Task: estimate the RPBE on rescaled r2SCAN geometries result for N trapped at a vacancy of Al in CuAl2 (I4/mcm) (N next to 4 Al) (remark: not checked against measurements).
Answer: vacancy trapping energy of interstitial nitrogen neglecting zero-point energy (positive when trapping is favorable) 0.23 eV and trapping energy of interstitial nitrogen at the vacancy (positive if trapping is favourable, including r2SCAN zero-point energy) 0.23 eV

Q: What does r2SCAN meta-GGA give for the F-doped Σ9 (221)[1-10] symmetric tilt grain boundary in fcc Rh (substituting for Rh, 1.15 solute atoms per nm²)?
A: The minimum F–Rh separation is 2.05 Å, the Bader charge of the F solute is -0.68 e and the dilation normal to the GB plane relative to the clean GB is -0.03 Å.

Q: What does r2SCAN-D4//ωB97X-D3(BJ) give for the PF3⁻ + Cr DEA channel of gaseous Cr(PF3) (remark: not checked against measurements)?
A: The thermochemical threshold at 0 K is 0.38 eV.

Task: estimate the binary-encounter-Bethe (BEB) theory on Hartree-Fock orbitals with an ωB97M-V threshold result for gaseous 1,3-C4H6 (name: 1,3-butadiene) (remark: not checked against measurements).
Answer: Maxwellian-averaged ionization rate coefficient at an electron temperature of 2 eV 3e-16 m³/s, Maxwellian-averaged ionization rate coefficient at an electron temperature of 3 eV 2.1e-15 m³/s, Maxwellian-averaged ionization rate coefficient at an electron temperature of 5 eV 1.3e-14 m³/s and Maxwellian-averaged ionization rate coefficient at an electron temperature of 10 eV 6.5e-14 m³/s

Q: What does HSE06 ΔSCF on r2SCAN+rVV10 geometries give for a surface Zn atom (bonded to 3 O, and to O of the adsorbate; 3.4 Å below the adsorbate-free surface's top heavy atom) beside the adsorbed product of the step O-Zr(NEtMe)3* + H2O → O-Zr(NEtMe)2(OH)* + HNEtMe (earlier: Zr(NEtMe)4 binds at O-H and loses NEtMe as HNEtMe) on a-InGaZnO4 (6.9 OH/nm²) (coverage 0.86 per nm²) (remark: its lab check passed, but had no case like this; one small patch, and a learned potential made the glass; the surface is metastable, as it has a lower form; its calibration, in a metal, may not carry over; the product may have lower forms)?
A: The E_B(Zn 2p3/2) (adsorbate-free surface E_vac = 0, calibrated to one experimental line) is 1026.01 eV.

Q: What does r2SCAN meta-GGA give for a Ga atom (bonded to 4 O; 3.54 Å from the defect) at an O vacancy holding one H (charge -1; as H on metal; the missing O was bonded to 3 In and 1 Zn; nearest metals Ga at 1.6 Å, In at 1.7 Å, In at 2.4 Å, Zn at 3.0 Å and In at 3.6 Å) in amorphous In-Ga-Zn oxide (In:Ga:Zn = 2:1:1) (remark: such values missed their lab check; a learned potential made the glass; metals trap two of the electrons, and in HSE06 such forms are almost never as stable as charge +1)?
A: The ⁷¹Ga quadrupole coupling constant (C_Q) is -11.1 MHz and the electric field gradient asymmetry parameter is 0.54.

Task: estimate the ωB97X-D3(BJ) result for gaseous InHFCl (name: chlorofluorohydridoindium).
Answer: In–H distance 1.683 Å, In–F distance 1.942 Å, In–Cl distance 2.297 Å, θ(Cl–In–F) 109 °, θ(Cl–In–H) 129 ° and θ(F–In–H) 122 °

Q: What does r2SCAN+rVV10 give for trisilylamine adsorbed on bare InP(110) (coverage 0.68 per nm², intact) (remark: this method missed its lab check)?
A: The adsorption energy, defined as E(adsorbate/surface) − E(surface) − E(free adsorbate) is -0.80 eV.

Q: What does transition-state theory on r2SCAN+rVV10 give for the reaction O-H* + BCl3 → O-BCl2* + HCl on a-Al2O3 (7.2 OH/nm²) (1.11 nm² cell, gas at 10 Pa) (remark: this method missed its lab check on sticking probabilities; a lower path may exist; includes a surface proton's move; one patch of a glass that a learned potential made; other bonds change too; the saddle may be that of another motion; the slab has a lower form; with estimated vibrations)?
A: The activation energy for reaction out of the adsorbed state from the Arrhenius equation at 250 °C is 0.63 eV, the log₁₀ of the Arrhenius prefactor for the surface reaction starting from the adsorbed state, in s⁻¹, at 250 °C is 13.4 and the log10 of the forward rate constant from the adsorbed state (s⁻¹) at 250 °C is 7.3.

Q: What does HSE06 on r2SCAN+rVV10 geometries give for P42/nmc-phase Hf0.5Zr0.5O2 with 12.5% Al and 6.25% Ge cation substitution, compensated by vacancies on 3.12% of the O sites (stress-free, one quasi-random Hf13Zr13Al4Ge2O62 cell) (remark: not checked against measurements; the polar phase is strongly distorted; the tetragonal cell is distorted, and is tetragonal only on average)?
A: The highest occupied electronic level measured from that of the polar Pca2_1 structure, with energies lined up at the anions is -0.04 eV and the anion-aligned conduction band edge, with the polar Pca21 phase's conduction band edge as zero is 0.23 eV.

Task: estimate the HSE06 on r2SCAN geometries result for an O atom (bonded to 3 Ga at 1.88 to 1.95 Å) (the lower in coupling of 2 such) in amorphous InGaO_x (In/Ga = 1/5) (defect-free, quenched sample 2) (remark: such values missed their lab check; a learned potential made the glass).
Answer: C_Q (e²qQ/h) of ¹⁷O 4.38 MHz

Q: What does DFT (PBEsol) give for polar orthorhombic (Pca21) ZrO2 with La on 3.12% of the cation sites and F on 1.56% of the anion sites (stress-free, one quasi-random Zr31LaO63F cell, single domain, axis 1 the long one and 3 along the polarization as counted from fluorite) (remark: not checked against measurements)?
A: The piezoelectric tensor component d33 is -2.7 pm/V, the piezoelectric tensor component d31 is -2.6 pm/V, the piezoelectric tensor component d32 is -2.8 pm/V, the piezoelectric tensor component d15 is -3.4 pm/V, the piezoelectric tensor component d24 is 9.9 pm/V and the piezoelectric strain coefficient d33,f of a laterally clamped film, along c is -4.54 pm/V.

Task: estimate the scalar-relativistic Hartree-Fock result for the F–Lu pair (neutral atoms, isolated) (lowest electronic state found, relative to the separate atoms) (remark: not checked against measurements).
Answer: E_int at R = 1.1 Å 33.35 eV, E_int at R = 1.2 Å 18.90 eV, E_int at R = 1.3 Å 9.406 eV, E_int at R = 1.4 Å 3.154 eV, E_int at R = 1.5 Å -0.858 eV and E_int at R = 1.6 Å -3.325 eV

Q: What does PBE0-D3(BJ)//ωB97X-D3(BJ) give for the gas-phase dissociative ionization e⁻ + TiEtCl3 → TiCl3 + C2H5⁺ + 2 e⁻ (remark: not checked against measurements)?
A: The thermochemical threshold at 0 K is 10.20 eV.

Task: estimate the ωB97M-V/C-PCM//B3LYP-D4 result for the aqueous InCl2(H2O)-SbH2 + HCl reaction (In–Sb cleavage, InSb cluster model) (3 further explicit waters, etchant at 1 mol/L, its parts already together, a path on which the metal first binds the new group) (remark: this method missed its lab check; includes the metal's uptake of water; the metal may hold too few waters).
Answer: Gibbs free energy of the reactant complex relative to the separated reactants at 25 °C 12.0 kJ mol⁻¹, G_rel of the 1st TS (forming In–Cl bond, 25 °C, zero at separated reactants) 28.4 kJ mol⁻¹, Gibbs free energy at 25 °C of intermediate Int1 (after the metal binds a new ligand other than water, before bond cleavage) referenced to the infinitely separated reactants -11.6 kJ mol⁻¹, ΔG(separated reactants → TS2) at 25 °C with 2 H transfers in TS2 82.9 kJ mol⁻¹, ΔG(separated reactants → Int2) at 25 °C, with the bond still intact and a new ligand other than water on the metal 13.0 kJ mol⁻¹ and G(product complex) − G(separated reactants) at 25 °C -14.1 kJ mol⁻¹

Task: estimate the rev-vdW-DF2 result for the NO adsorbate layer on the Si termination of TiSi(210) (axis convention b < c < a) (0.97 nm² cell) (remark: not checked against measurements).
Answer: average adsorption energy per adsorbate at a coverage of 1.0 nm⁻² (negative if bound) -3.23 eV, average adsorption energy per adsorbate at a coverage of 2.1 nm⁻² (negative if bound) -3.25 eV, average adsorption energy per adsorbate at a coverage of 4.1 nm⁻² (negative if bound) -3.20 eV and average adsorption energy per adsorbate at a coverage of 7.2 nm⁻² (negative if bound) -2.63 eV